Calculations on YAuGa (P63/mmc) with BEEF-vdW yield a heat of formation of -0.8 eV/atom.
With MACE-MPA-0 (machine-learned potential), we obtain for TiNa$_{2}$TeO$_{6}$ (R3, rhombohedral) (-2.4% equibiaxial strain in (0001)) a strain-induced change in total energy of 12.54 meV/atom and a mean in-plane stress (negative in compression) of -6.638 GPa.
With PBEsol, we obtain for ordered Mg$_{0.2}$Cd$_{0.8}$Te$_{0.2}$S$_{0.8}$ (Imm2, orthorhombic) a heat of formation of -0.7 eV/atom.
With Stillinger-Weber (force field), we obtain for Zn$_{2}$CdSTe$_{2}$ (I-4m2, tetragonal) (ε_[001] = -1.5%, uniaxial) a V/N of 27 Å³ per atom.
Calculations on ordered PbS$_{0.75}$Te$_{0.25}$ (Cmmm, orthorhombic) with MACE-MPA-0 (machine-learned potential) yield a V/N of 29 Å³ per atom.
With HSE06+D3(BJ), we obtain for LuFClI (R3m, rhombohedral) (at the lattice parameters of LaFClI) a calculated energy band gap of 4.4 eV.
Calculations on Zn$_{3}$Sr$_{2}$BaO$_{6}$ (C2, monoclinic) with r2SCAN yield a lowest zone-center optical phonon frequency (negative if imaginary) of 59.79 cm^-1, a mean high-frequency relative permittivity of 3.723 and a long-wavelength refractive index n$_{∞}$ averaged over polarisation directions of 1.929.
When Mg2GeO4 (spinel, Fd-3m) is measured, the optical gap is 5.1 eV (film, spectroscopic ellipsometry). With LDA, we obtain for γ-Mg$_{2}$GeO$_{4}$ a calculated E$_{g}$^dir of 3.291 eV.
With HSE06@PBE, we obtain for L-Mg$_{2}$NF (+1% equibiaxial strain in (110)) a calculated E$_{g}$^dir of 3.490 eV.
With EAM (force field), we obtain for Al$_{5}$Ag$_{2}$ (C2/m, monoclinic) a polycrystalline shear modulus in the Voigt-Reuss-Hill approximation of 26.94 GPa, an E$_{Hill}$ of 74.08 GPa, a ν (Hill average) of 0.375, a longitudinal sound velocity v$_{l}$ (polycrystalline) of 5.197 km/s, a transverse acoustic velocity v$_{T}$ in polycrystalline form of 2.327 km/s and a θ$_{D}$ from elastic constants of 305.7 K.
Calculations on Ag2BiGaTe4 (I-4) with LDA (remark: without LO-TO splitting) yield a highest phonon wavenumber at q = 0 (without LO–TO splitting) of 201 cm^-1.
Calculations on OsLaSi$_{3}$ (I4mm, tetragonal) (-2% equibiaxial strain in (001)) with r2SCAN yield a lattice parameter a of 4.197 Å, a unit-cell parameter c of 10.15 Å, a volumetric mass density of 7.677 g/cm^3, a mean nearest-neighbor separation of 2.508 Å, a smallest first-neighbour distance of osmium of 2.366 Å and a distance from Os to its farthest first-shell neighbor of 2.374 Å.
With r2SCAN+rVV10, we obtain for Sn$_{4}$As$_{7}$N (R3, rhombohedral) a heat of formation of 0.1 eV/atom.
With BEEF-vdW, we obtain for Sn$_{2}$AgNi$_{2}$Pd (Cmmm, orthorhombic) (remark: without LO-TO splitting) a highest phonon wavenumber at q = 0 (without LO–TO splitting) of 228 cm^-1.
With r2SCAN, we obtain for LiNaTeO$_{4}$ (I-4, tetragonal) a lowest zone-center optical phonon frequency (negative if imaginary) of 142.8 cm^-1.
With r2SCAN+D4, we obtain for ordered Cs$_{0.25}$K$_{0.25}$Rb$_{0.5}$LiTe (I4mm, tetragonal) a mean high-frequency relative permittivity of 4.158, a long-wavelength refractive index n$_{∞}$ averaged over polarisation directions of 2.039 and a linear birefringence (e-ray index minus o-ray index) of -0.069.
With PBEsol+DMFT, we obtain for AlRh$_{2}$Nb (P4/mmm, tetragonal) a calculated energy band gap of 0.0 eV.
Calculations on PtZrS$_{3}$Se (Cm, monoclinic) with optB86b-vdW yield a calculated E$_{g}$^dir of 0.563 eV.
With GAM, we obtain for ordered In$_{0.2}$Ga$_{0.8}$Sb$_{0.4}$P$_{0.6}$ (Cm, monoclinic) a ΔE$_{mix}$ vs. Imm2 InGa$_{4}$Sb$_{5}$ and Imm2 InGa$_{4}$P$_{5}$ of 63.28 meV/atom.
With r2SCAN, we obtain for ordered In$_{0.6}$Al$_{0.4}$P (Imm2, orthorhombic) (remark: without LO-TO splitting) a highest phonon wavenumber at q = 0 (without LO–TO splitting) of 426 cm^-1.
With r2SCAN, we obtain for Cd3ZnSe4 (R3m) (at 2 GPa) a calculated energy band gap of 1.2 eV.
With bond-order (force field), we obtain for ordered Cd$_{0.25}$Zn$_{0.75}$Te (R3m, rhombohedral) (ε_[11-20] = +1.5%, uniaxial) a strain-induced change in total energy of 0.837 meV/atom and a uniaxial stress (+ tensile, − compressive) of 0.623 GPa.
Calculations on NbHf$_{3}$C$_{2}$N$_{2}$ (P-6m2, hexagonal) with PBEsol (remark: without LO-TO splitting) yield a highest phonon wavenumber at q = 0 (without LO–TO splitting) of 721 cm^-1.
With SOGGA, we obtain for La$_{2}$Se$_{3}$ (R-3c, rhombohedral) a lowest zone-center optical phonon frequency (negative if imaginary) of 41.57 cm^-1, a mean high-frequency relative permittivity of 7.041, a long-wavelength refractive index n$_{∞}$ averaged over polarisation directions of 2.654 and a linear birefringence (e-ray index minus o-ray index) of -0.039.
With BLYP+D3, we obtain for alpha-O (1.5 GPa) a calculated energy band gap of 0.9 eV.
Calculations on AlGa$_{3}$BP$_{5}$ (R3m, rhombohedral) (ε_[11-20] = -1.5%, uniaxial) with HSE06 yield a lowest zone-center optical phonon frequency (negative if imaginary) of 64.23 cm^-1.
Calculations on Zn$_{2}$PdRu (Fm-3m, cubic) with HSE06 yield a lowest zone-center optical phonon frequency (negative if imaginary) of 176.7 cm^-1.
Calculations on BaPdF6 (Fm-3m) with LDA yield a mean high-frequency relative permittivity of 2.304, a long-wavelength refractive index n$_{∞}$ averaged over polarisation directions of 1.518 and a linear birefringence (e-ray index minus o-ray index) of 0.000.
With r2SCAN-L, we obtain for CdPt$_{3}$ (Cmmm, orthorhombic) (at the lattice parameters of Pt$_{3}$In) a density of states within about 0.2 eV of the Fermi energy of 0.791 states/eV per atom and a Fermi velocity averaged over the Fermi surface of 4.265 10⁵ m/s.
With PBEsol, we obtain for BaSrCu2 (P4/mmm) a resistivity ρ at 300 K of 34 micro-ohm cm.
Calculations on SnCd$_{4}$S$_{5}$ (I4/mmm, tetragonal) (0.5 GPa) with PBEsol yield a V/N of 20 Å³ per atom.
Calculations on MoWGe4 (Cmmm) (at 6 GPa) with WC yield a density of states within about 0.2 eV of the Fermi energy of 0.249 states/eV per atom.